First-principles data

At the DFT-LDA level, rhombohedral CdHgTe₂ (space group R3m) (uniaxial strain ∥ [1-100]: -1%) shows a strain-induced change in total energy of 0.416 meV atom⁻¹ and an axial stress under uniaxial loading (tensile positive) of -0.402 GPa.
At the DFT (PBE) level, rhombohedral Sc₃Al₂N₅ (space group R-3m) (uniaxially strained by +1.5% along [11-20], zero transverse strain) shows a strain-induced change in total energy of 2.856 meV atom⁻¹ and an axial stress under uniaxial loading (tensile positive) of 6.128 GPa.
According to PBEsol+D3(BJ), trigonal MgZn₃Se₄ (space group P3m1) (+1.5% equibiaxial strain in (0001)) has a strain-induced change in total energy of 3.509 meV atom⁻¹ and an average of the two in-plane principal stresses (tension taken as positive) of 1.571 GPa.
According to DFT (PBE), monoclinic AuIn₂Sn₂ (space group C2/c) (uniaxial strain ∥ [001]: +1.2%) (remark: doubtful) has a strain-induced change in total energy of 0.315 meV atom⁻¹.
According to AM05, a sheet of C (-0.8% biaxial strain in its plane) has a strain-induced change in total energy of 4.503 meV atom⁻¹ and an average in-plane stress σ2D (+ tensile, − compressive) of -3.429 N/m.
At the PBE+D3(BJ) level, rhombohedral GaAlAsSb (space group R3m) (sheared by +1.5% between the [1-100] and [11-20] axes) shows a strain-induced change in total energy of 0.466 meV atom⁻¹ and a shear stress of 0.554 GPa.
At the MACE-MPA-0 (machine-learned potential) level, orthorhombic TaNb₃P₄ (space group Pmm2) (+2.4% biaxial strain parallel to (010), zero out-of-plane strain) shows a strain-induced change in total energy of 23.33 meV atom⁻¹ and an average of the two in-plane principal stresses (tension taken as positive) of 9.264 GPa.
At the PET-OMAD-S (machine-learned potential) level, orthorhombic TaW₂ (space group Fmmm) (uniaxially strained by +1.5% along [010], zero transverse strain) shows a strain-induced change in total energy of 3.986 meV atom⁻¹ and an axial stress under uniaxial loading (tensile positive) of 5.219 GPa.